Crystal	System	Method	Electron affinity [eV]
TiBr2	sheet, +2.4% uniaxial strain along the shortest lattice vector	r2SCAN+rVV10	4.33
WMoS2Se2	sheet, +3.2% uniaxial strain along the shortest lattice vector, other dimensions fixed	DFT (r2SCAN)	4.34